DFT results

Formula & Case & Theory & Remark & Result \\
\hline
elementary step CCHCHCHC* → CHCHC* + CHC* on Al-terminated γ-phase TiAl(110) & - & rev-vdW-DF2 & not checked against measurements & surface reaction energy ΔE, each adsorbate in its own cell 0.46 eV \\
the reaction CH3CH* → CH3* + CH* on Ru(10-11) & - & RPBE//rev-vdW-DF2 & not checked against measurements & surface reaction energy ΔE, each adsorbate in its own cell -0.65 eV \\
reaction W((CH3)3CN)* → W(CH3C(CH2)(CH3)N)* + H* on W(110) & - & rev-vdW-DF2 & this method puts whole depositions too far uphill; a bond is so stretched that an adsorbate may be little more than its pieces; a ligand is bound by another atom than usual & surface reaction energy ΔE, each adsorbate in its own cell -0.20 eV \\
a-HfO2 slab with 6.7 surface OH per nm² & reaction [C5H7O2]* + HfCp(NMe2)3 → NMe2* + [C5H7O2]Hf(C5H5)(NMe2)2* (HfCp(NMe2)3 = (cyclopentadienyl)tris(dimethylamido)hafnium) at a full inhibitor layer of acetylacetone (enol) (bound by Hacac + OH* → C5H7O2* + H2O; 3.3 per nm²), surface cell area 1.19 nm² & rev-vdW-DF2//r2SCAN+rVV10 & not checked against measurements; one patch of a glass that a learned potential made & adsorbed-product state energy with respect to the isolated reactants 0.56 eV \\
the reaction Ir(Cp)* → Ir(cyclo[CCHCHCHCH])* + H* on Si-terminated IrSi(011) (axes b < a < c) & - & rev-vdW-DF2 & this method puts whole depositions too far uphill & surface reaction energy ΔE, each adsorbate in its own cell 0.48 eV \\
Mo(110) (clean surface) & reaction SiH3(NiPr2) → SiH2(NiPr2)* + H* (SiH3(NiPr2) = (diisopropylamino)silane) at a full inhibitor layer of (dimethylamino)trimethylsilane (bound by SiMe3(NMe2) → SiC5H14N* + ½ H2; 2.0 per nm²), less one molecule per cell,, surface cell area 1.54 nm² & r2SCAN+rVV10 & not checked against measurements; other bonds change too & adsorbed-product state energy with respect to the isolated reactants -4.49 eV \\
reaction Cu(iPr-amd)* → Cu(CH3CH(CH3)NC(CH3)NC(CH3)CH3)* + H* on Cu(111) & iPr-amd: N,N'-diisopropylacetamidinate & optB88-vdW//rev-vdW-DF2 & this method puts whole depositions too far uphill & surface reaction energy ΔE, each adsorbate in its own cell -0.01 eV \\
C2H2* → CHC* + H* on the Si-terminated NbSi2(10-12) surface & - & RPBE//rev-vdW-DF2 & not checked against measurements & surface reaction energy ΔE, each adsorbate in its own cell 0.01 eV \\
methylated amorphous SiO2 as a model for SiOCH, with 2.8 Si–CH3 nm⁻² and 1.4 OH nm⁻² & reaction OH* + EtOH → OEt* + H2O (EtOH = ethanol), surface cell area 1.45 nm² & r2SCAN+rVV10 & not checked against measurements; one patch of a glass that a learned potential made; the slab may have a lower form & adsorbed-product state energy with respect to the isolated reactants -0.52 eV; reaction energy to the fully separated products, referenced to the separated reactants -0.18 eV; by-product desorption energy 0.34 eV \\
the reaction CH2CHCH* → CHCHCH* + H* on Ni(111) & - & RPBE//rev-vdW-DF2 & not checked against measurements & surface reaction energy ΔE, each adsorbate in its own cell -0.05 eV \\
reaction Co(Me-amd)* → Co* + Me-amd* on Si-terminated CoSi2(111) & Me-amd: N,N'-dimethylacetamidinate & RPBE//rev-vdW-DF2 & this method puts whole depositions too far uphill & surface reaction energy ΔE, each adsorbate in its own cell 0.54 eV \\
(100)-oriented Si0.5Ge0.5 with a 2×1 surface whose dimer atoms each carry one Cl & etch step (*Ge)SiCl3 → *GeCl + SiCl2(g) (SiCl2 leaving; once the site has reacted with 2 Cl2), at the Si that starts bonded to Cl at 2.07, Cl at 2.07, Cl at 2.08, Cl at 2.69 and Ge at 2.55 Å, whose 2.07 Å bond breaks, whose 2.55 Å bond breaks, 1.22 nm² cell & HSE06-D3(BJ)//r2SCAN+rVV10 & r2SCAN+rVV10 missed its lab check on desorption; includes the strain of a crowded layer; may include the relief of strain in an etched pit; one random arrangement of the alloy; other bonds change too & energy change on reaction to the separated products 1.32 eV; desorption energy of the gas-phase product 0.38 eV \\
the reaction cyclo[CCH2CH2CHCH(O)CH2CH2CH]* → cyclo[CCCH2CH2CH(O)CHCH2CH2]* + H* on Ir(211) & - & rev-vdW-DF2 & not checked against measurements & surface reaction energy ΔE, each adsorbate in its own cell -0.59 eV \\
bare Pt(111) & reaction Hf(MeCp)2Me2 → Hf(MeCp)2Me* + Me* (Hf(MeCp)2Me2 = dimethylbis(methylcyclopentadienyl)hafnium), 1.07 nm² cell & rev-vdW-DF2//r2SCAN+rVV10 & not checked against measurements; its electronic state is in doubt & adsorbed-product state energy with respect to the isolated reactants -2.68 eV \\
dissociation of adsorbed Cp into cyclo[CCHCHCHCH]* and H* on the Al/Co-terminated CoAl(110) surface & - & r2SCAN+rVV10//rev-vdW-DF2 & not checked against measurements; the slab's lower magnetic state isn't used & surface reaction energy ΔE, each adsorbate in its own cell 0.30 eV \\
reaction Rh(MeCp)* + O* → Rh* + cyclo[C(CH3)(O)CHCHCHCH]* on Rh(211) & - & rev-vdW-DF2 & this method puts whole depositions too far uphill & surface reaction energy ΔE, each adsorbate in its own cell 1.00 eV \\